monoclinic Pb2Sn2TeSe3 (Cm, No. 8) by vdW-DF-C09 (remark: doubtful: it includes the strain energy of another functional's geometry) → ΔE_mix vs. P21/m PbSnSe2 and P21/m PbSnTe2 33.87 meV per atom